{"compound": "Cr3P", "space_group": "I-4, tetragonal", "system": "(001) biaxial strain, ε = +1.5%", "method": "r²SCAN", "remark": "doubtful", "computed electronic band gap [eV]": 0.00}
{"compound": "Fe2CoNi", "space_group": "P2/m, monoclinic", "method": "MACE-MPA-0 (machine-learned potential)", "compression modulus [GPa]": 158}
{"compound": "Li4AlTaO6", "space_group": "Amm2", "system": "+3% biaxial strain in the (100) plane", "method": "GGA-PBEsol", "maximum first-shell Li–neighbour separation r_max [Å]": 2.205, "εzz (z normal to the (100) plane) [%]": -1.500}
{"compound": "Zn6S4SeTe", "space_group": "P3m1, trigonal", "method": "GGA-PBEsol", "elastic stiffness constant C33 [GPa]": 131.3, "elastic stiffness constant C44 [GPa]": 25.48, "Voigt-Reuss-Hill Poisson ratio ν_VRH": 0.306, "longitudinal wave speed cL in a polycrystal [km/s]": 4.809, "speed of sound (shear waves, polycrystal) [km/s]": 2.543, "Debye characteristic temperature from elastic data [K]": 306.4}
{"compound": "tungsten", "system": "(001) biaxial strain, ε = -1%", "method": "SCAN", "density of states within about 0.2 eV of the Fermi energy [states/eV per atom]": 0.410, "mean Fermi speed [10⁵ m/s]": 8.887}
{"compound": "paraelectric LiNbO3", "space_group": "R-3c", "method": "GGA-PBE", "computed min. direct gap [eV]": 2.366, "experimental value": "LiNbO3 (R3c): smallest direct gap 4.3 eV (single crystal, 298 K, direct transition)"}
{"compound": "CaCoNiAs2", "space_group": "I-4m2, tetragonal", "method": "DFT-LDA", "net magnetic moment μ [μB/atom]": 0.10}
{"compound": "PdCoGaAl", "space_group": "P4mm", "system": "at 8 GPa", "method": "rSCAN", "net magnetic moment μ [μB/atom]": 0.21}
{"compound": "Pb2SSe", "space_group": "R-3m, rhombohedral", "system": "(11-20) biaxial strain, ε = +1%", "method": "GGA-PBE", "E_strain [meV atom⁻¹]": 1.569, "mean in-plane stress σ∥ (positive = tensile) [GPa]": 0.901}
{"compound": "hcp Ru", "space_group": "P63/mmc", "method": "rev-vdW-DF2", "lowest zone-centre optic mode frequency (negative when imaginary) [cm⁻¹]": 193.6}
{"compound": "K3CoF6", "space_group": "Fm-3m", "method": "GGA-PBEsol", "ρ [g/cc]": 2.899, "nearest-neighbor distance averaged over all atoms [Å]": 2.207, "cell parameter a [Å]": 8.728, "average of the 6 shortest interatomic distances from the Co site [Å]": 1.919, "experimental value": "density 3.11 g/cm³ (cubic), a = 8.55 Å (cubic)"}
{"compound": "Sr2ZrPbO6", "space_group": "P4/mmm, tetragonal", "method": "HSE", "computed electronic band gap [eV]": 1.60}
{"compound": "W3ReO12", "space_group": "Cm, monoclinic", "system": "at a pressure of 5 GPa", "method": "r²SCAN", "atomic volume [Å3/atom]": 13.5}
{"compound": "RbZn2Al2", "space_group": "I4/mmm, tetragonal", "method": "DFT-LDA", "remark": "without LO-TO splitting", "top zone-centre optical mode [cm⁻¹]": 247}
{"compound": "Au3In4Sn2", "space_group": "P-3m1, trigonal", "method": "r²SCAN", "atomic volume [Å3/atom]": 24.2}
{"compound": "BaCaTi2O6", "space_group": "Amm2", "method": "rSCAN", "CBM effective mass [m₀]": 0.72}
{"compound": "KLiNb2O6", "space_group": "R32", "system": "at 4 GPa", "method": "GGA-PBEsol", "cell parameter a [Å]": 5.414, "c [Å]": 13.66, "ρ [g/cc]": 4.709, "nearest-neighbor distance averaged over all atoms [Å]": 2.045, "shortest Nb–neighbor distance in the first coordination shell [Å]": 1.957, "maximum first-shell Nb–neighbour separation r_max [Å]": 1.991}
{"compound": "MnZnTiO4", "space_group": "Imma, orthorhombic", "system": "+1.5% [001] uniaxial strain", "method": "GGA-PBE", "density of states within about 0.4 eV of the Fermi energy [states/eV per atom]": 0.310, "near-EF spin polarization [%]": 47.01, "max. atomic spin moment ms [μ_B]": 3.831, "E_strain [meV atom⁻¹]": 0.861, "axial stress under uniaxial loading (tensile positive) [GPa]": 1.873}
{"compound": "In6AlGaS8", "space_group": "Amm2", "system": "+1.2% biaxial strain in the (010) plane", "method": "MACE-MPA-0 (machine-learned potential)", "E_strain [meV atom⁻¹]": 1.267, "mean in-plane stress σ∥ (positive = tensile) [GPa]": 0.626}
{"compound": "VTaWC3", "space_group": "P3m1, trigonal", "method": "GGA-PBE", "remark": "doubtful: it includes the strain energy of another functional's geometry", "ΔEf [eV per atom]": -0.31}
{"compound": "AgCuGa2O4", "space_group": "P-6m2", "method": "MACE-MPA-0 (machine-learned potential)", "compression modulus [GPa]": 134}
{"compound": "ZnGeO2", "space_group": "P4mm", "method": "rev-vdW-DF2", "atomic volume [Å3/atom]": 15.0}
{"compound": "Pb3Zr2TiO9", "space_group": "Cm, monoclinic", "method": "HSEsol", "computed electronic band gap [eV]": 4.11}
{"compound": "Sr2TiRuO6", "space_group": "I4/m, tetragonal", "method": "r²SCAN+rVV10", "remark": "doubtful: it includes the strain energy of another functional's geometry", "ΔEf [eV per atom]": -2.86}